Simulation summary

## clean amorphous InGaZnO4 surface, etch step CH2F2(g) → CH2F (on 1 O) + F (on 2 Zn) (CH2F2 breaking its C-F bond), 1.16 nm² cell
r2SCAN+rVV10 results
remark: one patch of a glass that a learned potential made; charges from the smooth valence density
net atomic charge of the reacting Zn in the TS from Bader analysis: 1.33 e
net atomic charge of the reacting O in the TS from Bader analysis: -1.13 e
net atomic charge of the reacting C in the TS from Bader analysis: 0.89 e
net atomic charge of the reacting F in the TS from Bader analysis: -0.67 e

## F-terminated wurtzite ZnO(10-10) with 11.9 F/nm², ligand transfer F* + AlCl(CH3)2 → Cl* + AlF(CH3)2, which hands Cl to a top Zn atom (originally bonded to 4 F and 1 O; already with 1 Cl in place of as many F), 1.34 nm² cell
r2SCAN+rVV10 results
remark: the surface is metastable, as it has a lower form
TS Bader partial charge on the reacting Zn atom: 1.35 e
TS Bader partial charge on the reacting F atom: -0.89 e
TS Bader partial charge on the reacting Al atom: 2.42 e
TS Bader partial charge on the reacting Cl atom: -0.68 e